DFT results

Within BLYP, the (11$\bar{2}$0) surface plane of rhombohedral Ge$_2$NiPtTi$_2$ in R3m (film thickness 4.1 Å) (remark: doubtful: it includes the strain energy of another functional's geometry) is found to have a surface energy of 1.5 J/m2.
hexagonal ordered Al$_{0.75}$Ga$_{0.25}$N in P6$_3$mc was studied in PBE, where its volume equals 11 Å³/atom.
Ti3CrMo2N6 in P-6 was studied in PET-OMat-S (machine-learned potential), where its bulk modulus equals 258 GPa.
Within LDA, the (11$\bar{2}$0) surface plane of trigonal As$_2$Ga$_3$Sb in P3m1 (film thickness 10.4 Å) (remark: doubtful: it includes the strain energy of another functional's geometry) is found to have a surface energy of 0.7 J/m2.
Within PBEsol, an As substitutional on Se ($\mathrm{As_{Se}}$) in a sheet of iron(II) selenide (dopant: As, 12.5%) (remark: doubtful) is found to have a work function of 4.5 eV.
A Sn substitutional on In ($\mathrm{Sn_{In}}$) in orthorhombic Al$_2$AsInP$_2$ in Imm2 (1-in-5 replacement) was studied in PBE (remark: doubtful: it includes the strain energy of another functional's geometry), where its substitution energy equals 1.2 eV.
Within PBEsol, the (100) surface plane of D022 Ni$_3$V in I4/mmm (film thickness 3.5 Å) is found to have a surface energy of 2.9 J/m2.
Within WC, the (100) surface plane of tetragonal gallium phosphate in I$\bar{4}$ (film thickness 7.4 Å) is found to have an ionization energy of 8.6 eV.